HISS gives a near-interface O vacancy with both H and F added, for a-Al₂O₃ on a-InGaZnO₄ (0.4 Å from interface 2 on the amorphous Al₂O₃ side) (remark: one site in one model; includes a wider rearrangement of the stack; an unsure charge correction; a lower structure may be missing; not checked against measurements) a ΔE of passivation exchanging atoms with molecular H₂ and F₂ (negative means exothermic), EF = midgap of amorphous InGaZnO₄ of -5.37 eV and a passivation reaction energy (negative if exothermic) from HF (Fermi level at mid-gap of amorphous InGaZnO4) of -2.33 eV.

HISS predicts that a near-interface O vacancy with both H and F added, for a-SiO₂ on a-InGaZnO₄ (5.6 Å from interface 1 on the amorphous SiO₂ side) (remark: one site in one model; not checked against measurements) has a ΔE of passivation exchanging atoms with molecular H₂ and F₂ (negative means exothermic), EF = midgap of amorphous InGaZnO₄ of -5.13 eV and a passivation reaction energy (negative if exothermic) from HF (Fermi level at mid-gap of amorphous InGaZnO4) of -2.09 eV.

HISS gives a near-interface O vacancy with both H and F added, for a-HfO₂ on a-In₃GaZn₂O₈ (0.1 Å from interface 1 on the amorphous HfO₂ side) (remark: one site in one model; a lower structure may be missing; not checked against measurements) a ΔE of passivation exchanging atoms with molecular H₂ and F₂ (negative means exothermic), EF = midgap of amorphous In₃GaZn₂O₈ of -4.43 eV and a passivation reaction energy (negative if exothermic) from HF (Fermi level at mid-gap of amorphous In3GaZn2O8) of -1.39 eV.

DFT-r2SCAN gives a near-interface O vacancy with both H and F added, for a-HfO₂ on a-In₂O₃ (0.0 Å from interface 1 on the amorphous HfO₂ side) (remark: one site in one model; a lower structure may be missing; not checked against measurements) a ΔE of passivation exchanging atoms with molecular H₂ and F₂ (negative means exothermic), EF = midgap of amorphous In₂O₃ of -5.70 eV and a passivation reaction energy (negative if exothermic) from HF (Fermi level at mid-gap of amorphous In2O3) of -2.89 eV.

DFT-HSE06 gives a near-interface O vacancy with both H and F added, for a-Al₂O₃ on a-InGaZn₄O₇ (0.1 Å from interface 1 on the amorphous Al₂O₃ side) (remark: one site in one model; a nearby site is lower; a lower state of another sort isn't counted; a lower structure may be missing; not checked against measurements) a ΔE of passivation exchanging atoms with molecular H₂ and F₂ (negative means exothermic), EF = midgap of amorphous InGaZn₄O₇ of -5.42 eV and a passivation reaction energy (negative if exothermic) from HF (Fermi level at mid-gap of amorphous InGaZn4O7) of -2.52 eV.